Calculated properties

optB88-vdW predicts that monoclinic Cd$_{3}$MgTe$_{2}$SSe (Pm) (remark: doubtful: it includes the strain energy of another functional's geometry) has a ΔE$_{f}$ of -0.69 eV atom⁻¹. r2SCAN+SOC predicts that rhombohedral Au$_{6}$TeSe$_{6}$ (R$\bar{3}$m) has a volume per atom of 23.6 Å³ per atom. PET-MAD-S 1.6 (machine-learned potential) predicts that RuCuZn2 (Fm-3m) has a bulk modulus of 160 GPa. GGA-PBEsol predicts that tetragonal Y$_{2}$SiSe (P4/mmm) has a bulk resistivity at room temperature of 18.0 μΩ-cm. DD-RSH-CAM predicts that trigonal BiCaPO$_{6}$ (P312) has a computed energy band gap of 4.55 eV. LAK gives RbInGeBr6 (P312) (remark: doubtful: it relaxed to a cell whose proportions differ from the given one's by over 8%) a ΔE$_{f}$ of -1.26 eV atom⁻¹. PET-OMAD-S (machine-learned potential) predicts that BaSb2O6 (P4/mmm) (+1% biaxial strain in the (001) plane) (remark: without LO-TO splitting) has a highest phonon wavenumber at q = 0 (without LO–TO splitting) of 854 1/cm. HSE predicts that orthorhombic CuIrSc (Cmcm) has a lowest zone-center optical phonon frequency (negative if imaginary) of 88.25 1/cm. PET-OMat-S (machine-learned potential) gives rhombohedral FeCr$_{3}$Mo$_{2}$ (R$\bar{3}$m) (at 12 gigapascals) a volume per atom of 12.2 Å³ per atom. HSE predicts that tetragonal InAg$_{2}$Y$_{3}$ (P4/mmm) has a volume per atom of 25.0 Å³ per atom. GGA-PBEsol gives K2CuIrH6 (P-3m1) (remark: without LO-TO splitting) a highest phonon wavenumber at q = 0 (without LO–TO splitting) of 1951 1/cm. r²SCAN gives CsRb2At3 (P-3m1) (-0.5% biaxial strain in the (0001) plane) a volume per atom of 56.9 Å³ per atom. r²SCAN predicts that tetragonal RbF$_{2}$ (I4/mmm) (+2% uniaxial strain parallel to [100]) (remark: without LO-TO splitting) has a highest phonon wavenumber at q = 0 (without LO–TO splitting) of 420 1/cm. GGA-PBEsol predicts that rhombohedral CuBeAs (R$\bar{3}$m) has a single-crystal elastic constant C13 of 78.71 GPa, a single-crystal elastic constant C33 of 138.1 GPa, a single-crystal elastic constant C44 of 45.37 GPa, a ν (Hill average) of 0.350, a longitudinal wave velocity of the polycrystalline aggregate of 5.109 km s⁻¹ and a transverse acoustic velocity v$_{T}$ in polycrystalline form of 2.454 km s⁻¹. LDA+U predicts that tetragonal AlInHgTe$_{4}$ (I$\bar{4}$) has a computed E$_{g}$ (direct) of 0.618 eV. r²SCAN predicts that trigonal Lu$_{2}$O$_{2}$Te (P$\bar{3}$m1) has a harmonic average of the effective mass of holes over crystal directions of 0.362 m_0. Experiment gives AlN (zincblende, F-43m) at ambient pressure a band gap of 5.4 eV (0 K). DD-r2SCANH gives cubic aluminum nitride (F$\bar{4}$3m) (at 3 gigapascals) a computed energy band gap of 5.49 eV. r²SCAN predicts that rhombohedral CuSr (R$\bar{3}$m) (-2% uniaxial strain parallel to [0001]) has a volume per atom of 30.7 Å³ per atom. WC gives hexagonal Ga$_{2}$CuLiO$_{4}$ (P$\bar{6}$m2) (remark: doubtful) a harmonic average of the effective mass of holes over crystal directions of 7.725 m_0. r²SCAN gives orthorhombic Al$_{2}$NiCu$_{2}$Zr$_{3}$Mg (Amm2) an electron-phonon mass enhancement parameter λ of 0.362 and a conduction-electron mean free path at 300 K of 3.368 nm. GGA-PBEsol gives rhombohedral Al$_{7}$P$_{4}$Sb$_{3}$ (R3) a static dielectric constant ε$_{0}$ of 12.3. GGA-PBEsol predicts that monoclinic HgMg$_{3}$S$_{2}$SeTe (Cm) has a transverse acoustic velocity v$_{T}$ in polycrystalline form of 1.816 km s⁻¹ and an elastic Debye temperature θ$_{D}$ of 204.4 K. SCAN+rVV10 gives orthorhombic RuTi$_{3}$ (Immm) (keeping the Zr$_{3}$Ru lattice) a density of electronic states g(E) within roughly 0.2 eV on either side of the Fermi level of 1.195 states/eV per atom and an average Fermi velocity of 1.983 10⁵ m/s. r2SCAN+rVV10 predicts that triclinic SnCoCl$_{5}$F (P1) has a highest spin magnetic moment among all atomic sites of 2.604 μB. PBEsol+SOC gives LaHfPd2Ga2 (P-3m1) a density of electronic states g(E) within roughly 0.2 eV on either side of the Fermi level of 0.862 states/eV per atom. GGA-PBEsol predicts that monoclinic Ti$_{4}$Sc$_{2}$C$_{3}$ (C2/m) has an elastic Debye temperature θ$_{D}$ of 566.9 K. GGA-PBEsol gives monoclinic AcK$_{2}$SbS$_{4}$ (P2/m) a ΔE$_{f}$ of -1.31 eV atom⁻¹. revTPSS predicts that cubic CuIrSc$_{2}$ (Fm$\bar{3}$m) (+2.4% (110) biaxial strain, out-of-plane dimension fixed) has a density of electronic states g(E) within roughly 0.2 eV on either side of the Fermi level of 0.627 states/eV per atom and an average Fermi velocity of 4.741 10⁵ m/s. r²SCAN gives tetragonal GaInLi$_{2}$Se$_{4}$ (I$\bar{4}$) (+1% uniaxial strain parallel to [001]) a lattice parameter along the a axis of 5.905 Å, a lattice parameter c of 11.41 Å, a volumetric mass density of 4.294 g/cm3, an average nearest-neighbor distance of 2.474 Å, a minimum distance from Li to its nearest neighbors of 2.535 Å and a longest Li bond length in the first coordination shell of 2.568 Å. HSE gives cubic Zr$_{3}$GeO$_{8}$ (P$\bar{4}$3m) a bulk modulus of 241 GPa. GGA-PBEsol gives monoclinic Sc$_{4}$S$_{2}$TeSeH$_{4}$ (C2/m) (remark: doubtful) a static dielectric constant ε$_{0}$ of 22.4. HISS predicts that tetragonal Cu$_{6}$PdRh (P4/mmm) has a computed energy band gap of 0.00 eV.